With transition-state theory on ωB97M-V//r2SCAN+rVV10, we obtain for the reaction O-H* + Mn(iPr-amd)2 → O-Mn(iPr-amd)* + HiPr-amd (first ligand exchange; iPr-amd = N,N'-diisopropylacetamidinato) on hydroxylated α-cristobalite SiO2(101) with 4.9 single silanols per nm² (lateral cell area of 1.63 nm²) (remark: r2SCAN+rVV10 missed its lab check on barriers; a lower path may exist; a second program differs on some of this step's energies; the products lie above the transition state) a log10 of the surface reaction rate constant in s⁻¹, starting from the adsorbed state, at 100 °C of 11.4, a log10 of the surface reaction rate constant in s⁻¹, starting from the adsorbed state, at 200 °C of 11.7, a log10 of the surface reaction rate constant in s⁻¹, starting from the adsorbed state, at 300 °C of 11.9 and a log10 of the surface reaction rate constant in s⁻¹, starting from the adsorbed state, at 400 °C of 12.1.